## B1 GaN
r2SCAN results
theoretical energy band gap: 1.16 eV
experiment: GaN (hexagonal, P63mc): band gap = 3.4 eV

## In3PTe3 (Pmn21)
G0W0 with spin-orbit coupling results
theoretical energy band gap: 0.68 eV

## BaZnPF (P4/nmm)
HSE06 results
theoretical energy band gap: 1.23 eV

## MgGaAlTe4 (I-4, tetragonal)
G0W0 with spin-orbit coupling results
theoretical energy band gap: 2.46 eV

## NiRh3O6 (P2/m)
r2SCAN results
theoretical energy band gap: 0.00 eV

## AgZn2AlTe4 (I-4, tetragonal)
HSE06 results
theoretical energy band gap: 1.83 eV

## In4Se3 (Pnnm)
HSE06 results
theoretical energy band gap: 0.69 eV
experiment: band gap = 0.65 eV

## Ge2TeS2 (Cc, monoclinic), start: r²SCAN
GW (G0W0 from r2SCAN) results
theoretical energy band gap: 2.28 eV

## zinc-blende CdSe
HSE06 results
theoretical energy band gap: 1.47 eV
experiment: band gap = 1.7 eV (sphalerite, 300 K, direct)

## BiTa2O6F (Imma, orthorhombic)
r2SCAN results
theoretical energy band gap: 2.81 eV

## CaCd2ZnSe4 (I-42m, tetragonal)
HSE06 results
theoretical energy band gap: 2.23 eV

## Zn2GeS4 (I-42m, tetragonal)
B3LYP results
theoretical energy band gap: 3.58 eV